Within mBEEF, a neutral O interstitial in Sr3Au4Cu2 (C2/m) (27-atom cell) is found to have a near-Fermi-level density of states (DOS, window half-width ≈ 0.4 eV) of 0.329 states/eV per atom.
Within r2SCAN, Zn6Au8Pd (R-3) (remark: doubtful) is found to have a near-Fermi-level density of states (DOS, window half-width ≈ 0.4 eV) of 0.270 states/eV per atom.
Ga2Cu9Sc (R-3m) was studied in HSE06, where its near-Fermi-level density of states (DOS, window half-width ≈ 0.4 eV) equals 0.398 states/eV per atom.
Within r²SCAN+SOC, Pt_Ge in C11b MoGe2 (1 in every 18 substituted) is found to have a near-Fermi-level density of states (DOS, window half-width ≈ 0.4 eV) of 0.372 states/eV per atom.